First-principles data

When Na_Ga in wurtzite GaN [P63mc] (charge 0, spin 1, about Cs symmetry, nucleus: Na with 4 N at 2.18 to 2.25 Å, part of the defect, 2.25 Å from the atom with the most spin) is calculated with r²SCAN on HSE06 geometries, the ²³Na quadrupolar coupling constant CQ is -4.76 MHz and the Voronoi spin population of the atom is 0.043 electrons.